Computed values

crystal	symmetry	functional	total magnetic moment per atom [Bohr magnetons per atom]
PuMoO6	P21/c	r²SCAN+U	0.0
CsSrMoF6	Imma	r²SCAN+U	0.3
C6H6CuIN2O	P21/c	r²SCAN+rVV10	0.0
NaCrP2S6	P21/c	r2SCAN meta-GGA	0.0
RbMgCrF6	Imma	r²SCAN+U	0.3
Sr3LaV4O12	I4/m	r²SCAN+U	0.0
LiTlPu2Te4	Cm	r²SCAN+rVV10	0.6
Mn3Pt	P-4m2	r2SCAN meta-GGA	0.0
Co3Te4	Fd-3m	r2SCAN meta-GGA	0.0
TlAg2NiF8	P2/m	r²SCAN+U	0.0
ZrCoSn	P-62m	r2SCAN meta-GGA	0.0
Sr3GaO	Pm-3m	r²SCAN+rVV10	0.0